First-principles data

At the HSE06@PBE level, Ga2Al2SbAs3 in Fmm2 shows a calculated Eg of 1.1 eV. According to r2SCAN+rVV10, the Ruddlesden–Popper KLaTiO4(100) surface (film thickness 5.7 Å) has an E_surf of 1.2 J m⁻².